When polar orthorhombic (Pca21) ZrO2 with Fe on 6.25% of the cation sites and compensating vacancies on 1.56% of the O sites (zero external stress, one special quasi-random Zr30Fe2O63 cell, domain-wall-free switching with interchange of the spacer and polar layers) is calculated with r2SCAN+rVV10 (remark: this method missed its lab check; real films switch at far lower fields), the intrinsic coercive field from the path's steepest slope (forward) is 6.4 MV/cm and the intrinsic coercive field from the path's steepest slope (backward) is 6.1 MV/cm.

We ran r2SCAN+rVV10 on a substrate-free HfO2 film 3 cation layers thick, cut parallel to the (011) plane of the non-polar Pbcn crystal (clean slab, indexed to a 4.9 × 5.7 × 5.2 Å bulk cell) (remark: not checked against measurements; the film left that phase as it relaxed, and what it became depends on the search) and found that its excess stress per face along the cell's 4.90 Å edge (positive if tensile) is -1.78 N/m, its excess stress per face perpendicular to the cell's 4.90 Å edge (positive if tensile) is -1.32 N/m and its magnitude of the shear excess stress per face along the cell's 4.90 Å edge is 0.32 N/m.

When a shorted capacitor of polar (Pca21) Hf0.5Zr0.5O2 (001) between W(110) electrodes (8 cation planes thick, ordered alloy, bcc W strained to fit the film, abrupt single-domain model, polarization counted from cubic fluorite, with 1/2 N added for each outermost cation at its top interface, polarized toward the top interface) is calculated with r2SCAN+rVV10 (remark: not checked against measurements; includes any change in the interface's reconstruction), the energy change from the stoichiometric interface (relative to N2 at 0 K, uncorrected) is -2.25 eV per N added.

We ran HSE06 on r2SCAN geometries on an In atom (bonded to 4 O; 3.84 Å from the defect) at an O vacancy holding two H (charge 0; as two H on metals; the missing O was bonded to 2 Ga and 1 Zn; nearest metals Ga at 1.9 Å, Zn at 2.1 Å, Ga at 2.2 Å, In at 3.4 Å and Ga at 3.7 Å) in amorphous InGaZnO4 with a low mass density of 5.24 g cm⁻³ (remark: such values missed their lab check, which had only other elements; a learned potential made the glass) and found that its quadrupole coupling C_Q of ¹¹⁵In is 370 MHz.

When a free pair of neutral molybdenum and iodine atoms (lowest-energy state found, ratio of the interatomic potential to the unscreened nuclear repulsion) is calculated with scalar-relativistic r2SCAN (remark: not checked against measurements), the screening function (1.4 Å apart) is 0.00243, the screening function (1.5 Å apart) is 0.00172, the screening function (1.6 Å apart) is 0.00120, the screening function (1.8 Å apart) is 0.000509, the screening function (2 Å apart) is 0.000125 and the screening function (2.2 Å apart) is -8.14e-05.

We ran RPBE//rev-vdW-DF2 on the surface reaction CH3CH2CH2_ads → CH3CHCH2_ads + H_ads on single-crystal Rh(111) and found that its activation barrier from the adsorbed reactant is 0.40 eV.

We ran CCSD(T)//PBE0-D3(BJ) on the gas-phase reaction P(NMe2)3 → P(NMe2)2 + NMe2 (remark: not checked against measurements) and found that its bond dissociation enthalpy at 298 K is 293.7 kJ/mol.

When 2H-MoS2 (P63/mmc) doped on the Mo site to Ta/(Ta + Mo) = 12.5% (2.3×10²¹ cm⁻³) (non-SOC calculation, bulk layered phase, ordered array of charge-neutral dopants, undoped lattice constants from r2SCAN+rVV10) is calculated with TASK on r2SCAN+rVV10 geometries (remark: not checked against measurements), the number of free holes per dopant is 1.